{"formula": "rock-salt AlN", "case": "-1.5% biaxial strain in the (111) plane", "xc": "DFT-r2SCAN", "lattice parameter a [Å]": 3.997, "theoretical density [g/cc]": 4.266, "average distance from each atom to its closest neighbor [Å]": 1.998, "min. Al–1NN distance [Å]": 1.998, "first-shell Al bond distance (max.) [Å]": 1.998, "strain component in the direction normal to (111) [%]": 0.217, "measured": "unstrained AlN (rock-salt (B1), Fm-3m): a = 4.045 Å (X-ray powder diffraction); unstrained AlN (wurtzite, P63mc): density 3.25 g/cm³ (300 K)"}
{"formula": "CrB-type YGe", "sg": "Cmcm", "case": "+2.4% shear strain between [010] and [100]", "xc": "DFT-r2SCAN", "density of states within about 0.2 eV of the Fermi energy [states/eV per atom]": 0.458, "mean Fermi velocity ⟨vF⟩ [10⁵ m/s]": 4.955, "E_strained − E_unstrained [meV per atom]": 2.251, "shear stress σs [GPa]": 1.315}
{"formula": "CaSc2Au3", "sg": "P4/mmm, #123", "xc": "WC", "density of states within about 0.2 eV of the Fermi energy [states/eV per atom]": 0.687}
{"formula": "CaOs2As2", "sg": "I4/mmm, #139", "xc": "PET-OMat-S (machine-learned potential)", "cell volume per atom [Å3/atom]": 18.8}
{"formula": "CsYSeTe", "sg": "R3m", "xc": "MS-B86bl", "E_form [eV/atom]": -1.61}
{"formula": "TaMoN", "sg": "P4/nmm, #129", "xc": "DFT-PBEsol", "phonon-induced electrical resistivity parallel to the basal plane at room temperature [micro-ohm cm]": 8.242, "300 K lattice-scattering resistivity along c [micro-ohm cm]": 48.55, "electron-phonon coupling parameter": 0.393, "mean free path of electrons at room temperature [nm]": 16.00}
{"formula": "MoP2", "sg": "C2/m", "xc": "vdW-DF", "density of states within about 0.2 eV of the Fermi energy [states/eV per atom]": 0.250}
{"formula": "GeSnS2Se2", "sg": "Pm, #6", "xc": "rVV10", "cell volume per atom [Å3/atom]": 23.7}